Simulation summary

formula & system & functional & remark & participation of the named motion in the band [%] \\
\hline
amorphous SiO$_{2}$ with a surface OH density of 4.1 nm⁻² & band of the twist of CH2 bonded to C and N (mixed with the wag of CH2 bonded to C and N; the higher in wavenumber of 2 such; one mode per cell) at the reacting site before the step O-H* + (O)2Hf(NEtMe)2* → (O)3Hf(NEtMe)* + HNEtMe (earlier: Hf(NEtMe)4 binds at O-H and loses NEtMe as HNEtMe, then the grafted group loses NEtMe as HNEtMe to another O-H), supercell cross-section 1.5 nm² & r2SCAN+rVV10 & one small patch, and a learned potential made the glass & 46 \\
hydroxylated α-Al2O3(0001), with 15.3 bridging OH per nm² & band of the symmetric Si-C stretch of CH3 bonded to Si (one mode per cell) at the reacting site after the step O-H* + SiMe3Cl → O-SiMe3* + HCl, 1.4 nm² cell & r2SCAN+rVV10 & the product may have lower forms; less sure, as it couples to atoms that were held & 54 \\
bare Ru(0001) surface & band of the antisymmetric deformation of CH3 bonded to N (mixed with the umbrella of CH3 bonded to N; the higher in wavenumber of 2 such; 15 modes per cell) at the reacting site after the step Ti(NMe2)4 → Ti(NMe2)3* + NMe2*, supercell cross-section 1.0 nm² & r2SCAN+rVV10 & the product may have lower forms & 80 \\